First-principles data

r²SCAN gives Ti2MnNi2Al5 [P4/mbm] a mean Bader basin volume (Ti) of 11.3 Å³, a mean Bader basin volume (Mn) of 16.4 Å³, a mean Bader basin volume (Ni) of 23.2 Å³ and a mean Bader basin volume (Al) of 11.6 Å³.
r²SCAN gives tetragonal Ag$_2$Pd$_6$Mg [P4$_2$/mnm, no. 136] a formation energy of -0.22 eV per atom.
HSE predicts that monoclinic RhCu$_2$Se$_2$S [C2/m, no. 12] has a calculated band gap of 0.00 eV.
r²SCAN predicts that cubic HfRhBa$_2$O$_6$ [Fm$\bar{3}$m, no. 225] has a states at the Fermi level per eV per atom of its element (Ba 5d) of 0.059, a states at the Fermi level per eV per atom of its element (Rh 4d) of 2.13, a states at the Fermi level per eV per atom of its element (Hf 5d) of 0.030 and a states at the Fermi level per eV per atom of its element (O 2p) of 0.29.
r²SCAN gives orthorhombic AuAg$_{14}$As [Amm2, no. 38] a volume of 17.4 Å³ per atom.
r²SCAN predicts that orthorhombic Al$_3$Au$_2$PtZrHf$_2$ [Amm2, no. 38] has a reflectance (450 nm) of 50 %, a reflectance (550 nm) of 51 %, a reflectance (633 nm) of 50 % and a reflectance (650 nm) of 49 %.
r²SCAN predicts that orthorhombic Al$_5$Ru$_6$Fe [Cmmm, no. 65] (remark: metallic, and in good metals electrons carry most of the heat) has a bulk over shear modulus of 1.79, a longitudinal sound speed of 6.84 km/s, a transverse sound speed of 3.87 km/s, a mean sound speed of 4.31 km/s, a Debye temperature of 543 K and a minimum lattice thermal conductivity of 1.5 W/(m K).
r²SCAN predicts that orthorhombic Cu$_2$PdZr [Cmcm, no. 63] has a states at the Fermi level of 0.44 per eV per atom.
r²SCAN predicts that Li2ThAs2 [P-3m1] has a hole mass (in the ab plane) of 0.62 m_e and a hole mass (along c) of 1.1 m_e.
r²SCAN predicts that orthorhombic LiP$_4$N$_7$ [Pmn2$_1$, no. 31] has a mean Bader basin volume (Li) of 3.8 Å³, a mean Bader basin volume (P) of 3.4 Å³ and a mean Bader basin volume (N) of 16.6 Å³.
r2SCAN+rVV10 gives rhombohedral VNp$_3$K$_4$Te$_8$ [R$\bar{3}$m, no. 166] a magnetic moment of 0.00 μB per atom.
r2SCAN+rVV10 predicts that monoclinic Ba$_6$SbI$_5$ [C2/m, no. 12] has a mean Bader basin volume (Ba) of 31.6 Å³, a mean Bader basin volume (Sb) of 58.2 Å³ and a mean Bader basin volume (I) of 51.7 Å³.
r²SCAN predicts that orthorhombic CuY$_3$S$_2$ [Immm, no. 71] has a states at the Fermi level per eV per atom of its element (Y 4d) of 1.03, a states at the Fermi level per eV per atom of its element (Cu 3d) of 0.11 and a states at the Fermi level per eV per atom of its element (S 3p) of 0.087.
r²SCAN gives tetragonal AgCo$_2$Y$_2$ [P4/mbm, no. 127] a field gradient Vzz (Ag) of 11.3 ×10²¹ V/m² and a field gradient's asymmetry (Ag) of 0.00.
r²SCAN gives rhombohedral Al$_4$GaPd$_2$ [R$\bar{3}$m, no. 166] a states at the Fermi level per eV per atom of its element (Pd 4d) of 0.13, a states at the Fermi level per eV per atom of its element (Ga 4s) of 0.039, a states at the Fermi level per eV per atom of its element (Ga 4p) of 0.37 and a states at the Fermi level per eV per atom of its element (Al 3p) of 0.34.
r²SCAN predicts that Sr2CuAg2 [C2/m] has a states at the Fermi level of 0.48 per eV per atom.